Computed values

amorphous TiO2 with 4.1 OH per nm², bis(ethylcyclopentadienyl)ruthenium adsorbed on a full inhibitor layer of ethanol (bound by EtOH + OH* → C2H5O* + H2O; 4.1 per nm²), less one molecule per cell,, 1.46 nm² cell
functional: r²SCAN+rVV10
remark: not checked against measurements; one patch of a glass that a learned potential made
adsorption energy of the intact molecule, negative when bound: -0.79 eV

clean (110) facet of Mo, MoO2Cl2 adsorbed on a full inhibitor layer of butylamine (bound by BuNH2 → C4H10N* + ½ H2; 5.9 per nm²), simulation cell cross-section 1.54 nm²
functional: r²SCAN+rVV10
remark: not checked against measurements; it binds more strongly between the inhibitors; the adsorbed precursor is ionized, so this holds only at about one per cell
adsorption energy of the intact molecule, negative when bound: -0.73 eV

non-crystalline SiO2 with 4.1 surface OH groups per square nanometer, tris(acetylacetonato)ruthenium adsorbed on a full inhibitor layer of acetic acid (bound by AcOH + OH* → C2H3O2* + H2O; 3.4 per nm²), less one molecule per cell,, simulation cell cross-section 1.45 nm²
functional: optB88-vdW//r²SCAN+rVV10
remark: not checked against measurements; crowded by its periodic images; one patch of a glass that a learned potential made; the slab has a lower form
adsorption energy of the intact molecule, negative when bound: -1.61 eV

clean (0001) facet of Ru, HfCl4 adsorbed on a full inhibitor layer of iodoethane (bound by EtI → C2H4* + I* + ½ H2; 2.5 per nm²), less one molecule per cell,, simulation cell cross-section 1.57 nm²
functional: optB88-vdW//r²SCAN+rVV10
remark: not checked against measurements
adsorption energy of the intact molecule, negative when bound: -2.30 eV

bare Cu(111), trimethoxy(phenyl)silane adsorbed, 1.48 nm² cell
functional: optB88-vdW//r²SCAN+rVV10
remark: not checked against measurements
adsorption energy of the intact molecule, negative when bound: -0.89 eV

clean (110) facet of W, trichloro(cyclopentadienyl)hafnium adsorbed on a full inhibitor layer of acetic acid (bound by AcOH → C2H3O2* + ½ H2; 7.4 per nm²), less one molecule per cell,, simulation cell cross-section 1.48 nm²
functional: optB88-vdW//r²SCAN+rVV10
remark: not checked against measurements; a better pose may have been missed
adsorption energy of the intact molecule, negative when bound: -0.54 eV

monoclinic HfO2(-111) chlorinated to 2.3 Cl/nm² at terminal sites and 6.9 Cl/nm² at bridging sites, butanethiol adsorbed, simulation cell cross-section 1.31 nm²
functional: ωB97M-V//r²SCAN+rVV10
remark: not checked against measurements; includes the strain of a crowded layer
adsorption energy of the intact molecule, negative when bound: -0.60 eV

amorphous Si3N4 with surface densities of 4.3 NH2 and 4.3 NH per nm², (cyclopentadienyl)tris(dimethylamido)hafnium adsorbed on a full inhibitor layer of methanesulfonic acid (bound by MeSO3H + NH2* → CH3SO3* + NH3; 3.4 per nm²), simulation cell cross-section 1.16 nm²
functional: rev-vdW-DF2//r²SCAN+rVV10
remark: not checked against measurements; one patch of a glass that a learned potential made; the slab has a lower form
adsorption energy of the intact molecule, negative when bound: -0.71 eV

pristine (100) surface of TiN, bis(tert-butylimido)bis(dimethylamido)molybdenum adsorbed on a full inhibitor layer of acetic acid (bound by AcOH → C2H3O2* + ½ H2; 5.6 per nm²), less one molecule per cell,, simulation cell cross-section 1.78 nm²
functional: optB88-vdW//r²SCAN+rVV10
remark: not checked against measurements
adsorption energy of the intact molecule, negative when bound: -1.39 eV

Si0.5Ge0.5(100)-(2×1):H (1 H per dimer atom), aniline adsorbed, simulation cell cross-section 1.22 nm²
functional: ωB97M-V//r²SCAN+rVV10
remark: not checked against measurements; one random arrangement of the alloy
adsorption energy of the intact molecule, negative when bound: -0.49 eV

hydroxylated monoclinic ZrO2(-111) with 4.5 bridging OH nm⁻², MoCl5 adsorbed on a full inhibitor layer of bis(dimethylamino)dimethylsilane (bound by SiMe2(NMe2)2 + H* → SiC4H12N* + C2H7N; 2.3 per nm²), less one molecule per cell,, simulation cell cross-section 1.33 nm²
functional: HSE06-D3(BJ)//r²SCAN+rVV10
remark: not checked against measurements; includes a rearrangement of the surface
adsorption energy of the intact molecule, negative when bound: -4.09 eV

pristine C54-TiSi2(001), Mo(C6H6)2 adsorbed, simulation cell cross-section 1.57 nm²
functional: rev-vdW-DF2//r²SCAN+rVV10
remark: not checked against measurements; a lower, reacted state exists; a structure isn't fully relaxed; the slab has a lower form
adsorption energy of the intact molecule, negative when bound: -0.87 eV